Calculated properties

WC run on VCrMnGe (F-43m) (remark: doubtful) finished: calculated band gap E_g = 0.0 eV